Crystal  Space group  Case  Theory  Remark  Volume [Å³ per atom]
Cd<sub>2</sub>Hg<sub>2</sub>S<sub>3</sub>Se  P3m1  (10-10) plane strained biaxially by -1%  PET-OMat-S (machine-learned potential)  -  27.2
Mg<sub>2</sub>BrCl<sub>3</sub>  P-1  -  MACE-MPA-0+D3(BJ) (machine-learned potential)  -  23.4
Ca2MnMoSb4  P-4m2  at 6 GPa  GGA-PBE  doubtful  22.7
TiRuIrAl  P4mm  +3% uniaxial strain parallel to [001]  GGA-PBEsol  -  14.0